r2SCAN+rVV10 gives In16BiAs15 (I-43m) a formation energy per atom of -0.33 eV atom⁻¹.
r2SCAN+rVV10 predicts that the (1 1 0) surface of Ga4GeSb2Te (I-4) has a specific surface energy of 0.74 J/m2.
When IrS2 (Pnma) is measured, the optical gap is 0.9 eV (orthorhombic, polycrystal, p-type). HSE06 predicts that iridium(IV) sulfide (Pnma) has a computed E_gap of 1.12 eV.
r2SCAN gives the (001) surface of Zr2PtSi2 (C2/m) a specific surface energy of 1.89 J/m2.